O6RuW (space group P2) by a learned potential, on a structure that the potential relaxed and DFT didn't → volume after relaxation with a machine-learning interatomic potential instead of DFT 11.94 Å³/atom, MLIP formation energy (MLIP-relaxed structure, no DFT relaxation) -1.431 eV atom⁻¹, machine-learned force field energy above the hull of competing phases (MLFF-optimised geometry, not optimised by DFT) 88 meV per atom
IrO2H (space group Pnma) by a learned potential, on a structure that the potential relaxed and DFT didn't → volume after relaxation with a machine-learning interatomic potential instead of DFT 8.67 Å³/atom, MLIP formation energy (MLIP-relaxed structure, no DFT relaxation) -0.804 eV atom⁻¹, machine-learned force field energy above the hull of competing phases (MLFF-optimised geometry, not optimised by DFT) 111 meV per atom
Mg2BCO5NH2 (space group C2) by a learned potential, on a structure that the potential relaxed and DFT didn't → volume after relaxation with a machine-learning interatomic potential instead of DFT 13.06 Å³/atom, MLIP formation energy (MLIP-relaxed structure, no DFT relaxation) -1.991 eV atom⁻¹, machine-learned force field energy above the hull of competing phases (MLFF-optimised geometry, not optimised by DFT) 72 meV per atom
GeNb (space group Cmcm) by a learned potential, on a structure that the potential relaxed and DFT didn't → volume after relaxation with a machine-learning interatomic potential instead of DFT 16.48 Å³/atom, MLIP formation energy (MLIP-relaxed structure, no DFT relaxation) -0.293 eV atom⁻¹, machine-learned force field energy above the hull of competing phases (MLFF-optimised geometry, not optimised by DFT) 198 meV per atom